Computed values

| Compound | Case | Method | Remark | Result |
|---|---|---|---|---|
| glassy HfSiO$_4$ | reaction Hf-O + CH3OH → Hf-OCH3 + H-O of one molecule with one Hf-O bond, at one 2 Å bond picked for a low transition state, with the attacked Hf bonded to 6 O, and the leaving O to 1 Si and 1 Hf at an angle of 164° to the bond, with the molecule beside it, before it reacts | r2SCAN+rVV10 | a learned potential made the glass; other bonds change too | Hf(attacked)–O(leaving) distance 2.01 Å; separation between the Hf under attack and the incoming molecule's O 3.56 Å; O(molecule)–H(transferred) distance 0.99 Å; separation between the departing oxygen and the hydrogen being transferred 4.10 Å |
| glassy HfAl$_2$O$_5$ | reaction Hf-O + H2 → Hf-H + H-O of one molecule with one Hf-O bond, initial state, molecule next to a typical 2.11 Å bond, attacked Hf [7 O], leaving O [2 Al, 1 Hf, 100° and 101° to the bond] | r2SCAN+rVV10 | a learned potential made the glass; other bonds change too | Hf(attacked)–O(leaving) distance 2.12 Å; Hf–H distance (attacked atom to the molecule's attacking atom) 3.37 Å; distance between the attacking H of the molecule and the transferred H 0.75 Å; separation between the departing oxygen and the hydrogen being transferred 2.71 Å |